Simulation summary

1. In<sub>2</sub>O<sub>3</sub> in the amorphous state, O atom (bonded to 4 In; 3.90 Å from the defect) at an O vacancy holding two H (charge 0; as two H on metals; the missing O was bonded to 4 In; nearest metals In at 1.8 Å, In at 2.4 Å, In at 2.5 Å, In at 3.1 Å and In at 3.7 Å): r2SCAN meta-GGA (remark: not checked against measurements; a learned potential made the glass; with the core hole its sign may differ) O 1s binding energy shift in the initial-state approximation, relative to the O mean in the pristine film 0.31 eV, initial-state ΔBE(O 1s) vs. the same atom without the defect 0.03 eV